With r2SCAN+rVV10 on rescaled r2SCAN geometries, we obtain for diffusion of interstitial O in orthorhombic zirconium disilicide in Cmcm (remark: not checked against measurements; an unconverged hop may be higher) an Em in the (010) plane (w/o ZPE) of 0.75 eV and a migration energy Em within the (010) plane including r2SCAN ZPE of 0.72 eV.